La₄Y₂O₉ [P1], substitutional F on the O site (site 8 of 9), 1 out of 18; HSE06; calculated widest gap near the Fermi level: 3.780 eV; calculated gap between filled and empty levels: 1.166 eV; net spin moment of the cell: 1 μB; largest spin moment on one atom: 0.066 μB
Sc₂Pd₂Ge [C2/c]; r2SCAN; shortest distance between two atoms: 2.585 Å